With PET-OMat-S (machine-learned potential), we obtain for the (100) face of magnesium tin nitride MgSnN2 [Pna2_1] (slab thickness = 11.8 Å) a surface energy of 1.51 J/m².

Calculations on the (10-10) surface of Sc2Fe3Cu [P63/mmc] (12.5 Å film) with GGA-PBEsol yield a surface energy of 2.09 J/m².